{"compound": "Cu2SiTe4", "space_group": "I-42m", "system": "neutral vacancy on the Cu sublattice, calculated in a cell of 35 atoms", "method": "DFT (PBEsol)", "N(E) within ~0.4 eV of EF [states/eV per atom]": 0.605}
{"compound": "Zr4Ag intermetallic", "space_group": "I4/mmm", "system": "neutral Zr interstitial, calculated in a cell of 25 atoms", "method": "hybrid DFT (HSE06)", "N(E) within ~0.4 eV of EF [states/eV per atom]": 0.799}
{"compound": "CdSnZn2Te4", "space_group": "I-4", "system": "(100) surface, 13.0 Å film", "method": "DFT (PBEsol)", "remark": "doubtful: the cells may differ in a second way, such as a distortion that only some of them made, so their differences needn't come from the stated change", "γ_surf [J/m2]": 0.38}
{"compound": "InMnGaF6 (indium manganese gallium fluoride)", "space_group": "P312", "method": "DFT (r2SCAN)", "ΔEf [eV/atom]": -2.64}